Computed values

At the rev-vdW-DF2 level, W-site Ru paired with a neighbouring S vacancy in free-standing ML 2H-WS2 (remark: not checked against measurements) shows a formation energy when neutral (from hcp Ru, bcc W and α-S) of 4.21 eV. According to r²SCAN+rVV10, substitutional I on the Se site in freestanding 1T-PtSe2 monolayer (remark: not checked against measurements) has an E_f^0 referenced to solid iodine and solid selenium of 1.11 eV.